Computed values

formula & symmetry & theory & distance to the next valence band [eV] \\
\hline
BiHgTeI & P3m1 & r2SCAN+rVV10 & 0.86 \\
B5H2InO10 & C2 & r²SCAN & 0.07 \\
AgCl6TeTl & P312 & r2SCAN+rVV10 & 0.15 \\
Sr4NiO6 & R-3c & r2SCAN+U & 0.00 \\
C14H20N6NiS4 & P-1 & r2SCAN+rVV10 & 0.86 \\
HgMgSe2 & C2/m & r2SCAN+rVV10 & 0.15 \\
La3O12Sb5 & I-43m & r²SCAN & 0.00 \\
MgPbS2 & R-3m & r²SCAN & 1.56 \\
Ho2Na3S6Tb & C2/m & r²SCAN & 0.00 \\
Sr2P2S6 & P21/c & r²SCAN & 0.00 \\
HgK2Se2 & C2/m & r2SCAN+rVV10 & 0.02 \\
Br6CsRb3Tl2 & C2/m & r2SCAN+rVV10 & 0.00 \\
Ca2Si5N8 & Cc & r²SCAN & 0.16 \\
BeTe & P42/mnm & r²SCAN & 0.00 \\
AlLa3MgTe7 & P6_3 & r2SCAN+rVV10 & 0.00 \\
Bi2Pd4Sb2Zr3 & I-42m & r²SCAN & 0.46 \\